Within WC, tungsten-site chromium in a sheet of tungsten molybdenum sulfide (WMo2S6) (1 out of 4) is found to have an ionisation energy of 5.88 eV.

Within PBEsol+D3(BJ), the BaSrSeTe(11-20) surface in R3m, rhombohedral (11.6 Å slab) is found to have an ionisation energy of 3.95 eV.

The (010) surface of Ag2HgSiS3Te in Cm (11.9 Å film) was studied in DFT (PBEsol), where its ionisation energy equals 5.65 eV.

Within DFT-LDA, the (001) surface plane of barium molybdate (BaMoO4) in P21/m, monoclinic (14.9 Å slab) is found to have an ionisation energy of 6.00 eV.